## AlMoTi2C2 [#186], substitutional gallium on the aluminum site, 1 of 8 replaced
HSE06 results
density of states within about 0.4 eV of the Fermi energy: 0.258 states/eV per atom

## Pd2SrSi2 (100) surface [#139], 6.4 Å slab
AM05 results
remark: doubtful: it includes the strain energy of another functional's geometry
E_surf: 1.18 J/m^2

## Mg2Sc2Zr [Fmmm]
r2SCAN results
average volume per atom: 23.5 Å³/atom

## Rh3BSn (101) surface [#127], 10.2 Å slab
r2SCAN results
E_surf: 2.06 J/m^2

## Ir5Ru4V4 (100) surface [#87], 9.7 Å slab
HSE06 results
vacuum work function: 4.56 eV

## ordered Sr0.5Ca0.5Cu2O2 [#119]
PBEsol results
average electron effective mass: 0.28 mₑ

## ordered Sr0.5Ca0.5MgCoGa2 [#123]
r2SCAN results
a-axis length: 4.609 Å
length of lattice vector c: 9.523 Å
mass density: 4.704 g/cm3
average distance from each atom to its closest neighbor: 2.511 Å
avg. distance from Ca to its 12 NNs: 3.265 Å

## ordered ZrS1.5Te0.5 [#12], substitutional bromine on the sulfur site (site 2 of 3), 1 of 18 replaced
r2SCAN+rVV10 results
energy of substitution: 0.16 eV